GaSe-type In₂SSe bilayer (upper layer S-In-In-Se, lower layer Se-In-In-S, from the bottom) sliding from AbbA BccB to AbbA CaaC stacking, stacking written from the bottom layer up, anion sites capitalized by rev-vdW-DF2 (remark: not checked against measurements; sensitive to the choice of valence shells) -> Eb 15.87 meV/Å^2, sliding energy barrier 22.95 meV per unit cell, area-normalized sliding barrier 1.692 meV/Å^2, interlayer shear strength 375 MPa
3-layer stack of H-MoTe2 in AbA CaC AcA stacking, stacking written from the bottom layer up, anion sites capitalized by optB86b-vdW (remark: not checked against measurements; sensitive to the choice of valence shells) -> binding energy per pair of adjacent layers 25.45 meV/Å^2
two α-In₂Se₃-type In₂Te₃ layers, the upper one fourfold side down and the lower one fourfold side up, sliding from AcBbA BcCaB to AcBbA CaAbC stacking, stacking written from the bottom layer up, anion sites capitalized by optB86b-vdW (remark: not checked against measurements; a layer's own planes slip at some shifts, so it may keep its form only by symmetry; sensitive to the choice of valence shells) -> Eb 18.59 meV/Å^2, interlayer shear strength 319 MPa
bilayer of PtSSe (S-Pt-Se from the bottom) sliding from AbC AbC to AbC BcA stacking, stacking written from the bottom layer up, anion sites capitalized by rev-vdW-DF2 (remark: not checked against measurements; sensitive to the choice of valence shells) -> interlayer binding energy, AbC AbC stacking 23.59 meV/Å^2, sliding energy barrier from AbC AbC stacking 59.95 meV per unit cell, sliding barrier per unit area out of AbC AbC stacking 5.259 meV/Å^2, interlayer sliding barrier out of the AbC BcA stacking 7.78 meV per unit cell, maximum interlayer shear stress for sliding out of AbC AbC stacking 1211 MPa
HfS₂ on ZrS₂ (antiparallel heterobilayer, AbC AcB → AbC BaC sliding), stacking listed bottom to top, anions in uppercase, layers strained to a common in-plane lattice constant by optB86b-vdW (remark: not checked against measurements; this method probably binds layers somewhat too strongly) -> interlayer binding energy in AbC AcB stacking 20.86 meV/Å^2, sliding barrier per cell (AbC AcB start) 12.88 meV per unit cell, area-normalized sliding barrier from AbC AcB stacking 1.127 meV/Å^2, sliding barrier per cell (AbC BaC start) 10.55 meV per unit cell
monolayer of MgCl₂ sliding over an identically oriented SnS₂ monolayer from the AbC AbC to the AbC BcA arrangement, stacking listed bottom to top, anions in uppercase, layers strained to a common in-plane lattice constant by optB86b-vdW (remark: not checked against measurements; this method probably binds layers somewhat too strongly) -> interlayer binding energy, AbC AbC stacking 16.94 meV/Å^2, sliding energy barrier from AbC AbC stacking 12.31 meV per unit cell, sliding barrier per unit area out of AbC AbC stacking 1.065 meV/Å^2, interlayer sliding barrier out of the AbC BcA stacking 10.65 meV per unit cell
parallel-stacked bilayer WS₂ along the AbA BcB → AbA CaC sliding path, under -1% biaxial strain, stacking listed bottom to top, anions in uppercase by rev-vdW-DF2 (remark: not checked against measurements; this method probably binds layers somewhat too strongly) -> Eb 22.43 meV/Å^2, sliding energy barrier 14.72 meV per unit cell, area-normalized sliding barrier 1.725 meV/Å^2
5-layer stack of BN in Ab Ca Ac Ca Ab stacking, stacking written from the bottom layer up, anion sites capitalized by rev-vdW-DF2 (remark: not checked against measurements; this method probably binds layers somewhat too strongly) -> binding energy per pair of adjacent layers 21.26 meV/Å^2
4-layer GaS with stacking sequence AbbA-BccB-CaaC-AccA, stacking written from the bottom layer up, anion sites capitalized by LDA (remark: not checked against measurements; the LDA lacks long-range dispersion) -> binding energy per pair of adjacent layers 8.46 meV/Å^2
a bilayer of GaSe-type GaInS2 (S-In-Ga-S from the bottom) on GaSe sliding from AbbA BaaB to AbbA CbbC stacking, sites lettered from the bottom, anions in capitals, strained to a common lattice by optB86b-vdW (remark: not checked against measurements; sensitive to the choice of valence shells) -> interlayer binding energy (in AbbA CbbC stacking) 18.99 meV/Å², barrier to interlayer sliding starting from AbbA CbbC stacking 14.70 meV per unit cell, sliding barrier per area (out of AbbA CbbC stacking) 1.208 meV/Å², per-cell sliding energy barrier out of AbbA BaaB stacking 14.14 meV per unit cell, peak interlayer shear stress (out of AbbA CbbC stacking) 290 MPa
two-layer stack of MgCl₂ over GaS in parallel orientation with interlayer slip from AbbA BcA to AbbA CaB, stacking listed bottom to top, anions in uppercase, layers strained to a common in-plane lattice constant by rev-vdW-DF2 (remark: not checked against measurements; this method probably binds layers somewhat too strongly) -> interlayer binding energy (in AbbA CaB stacking) 13.59 meV/Å², interlayer slip barrier from AbbA CaB stacking 10.55 meV per unit cell, sliding barrier per area (out of AbbA CaB stacking) 0.934 meV/Å², ΔE_slide from AbbA BcA stacking 10.32 meV per unit cell
a parallel bilayer of Sb2Te3 sliding from AbCaB CaBcA to AbCaB AbCaB stacking, sites lettered from the bottom, anions in capitals by optB86b-vdW (remark: not checked against measurements; sensitive to the choice of valence shells) -> interlayer binding energy (in AbCaB CaBcA stacking) 25.77 meV/Å², sliding barrier (out of AbCaB CaBcA stacking) 62.27 meV per unit cell, sliding barrier per area (out of AbCaB CaBcA stacking) 3.949 meV/Å², sliding barrier (out of AbCaB AbCaB stacking) 14.50 meV per unit cell, peak interlayer shear stress (out of AbCaB CaBcA stacking) 727 MPa